| formula | theory | magnetic anisotropy constant [MJ/m³] | magnetic anisotropy energy [meV per magnetic atom] |
|---|---|---|---|
| A15 Cr$_{3}$Si | r2SCAN + spin-orbit coupling | 0.070 | 0.0067 |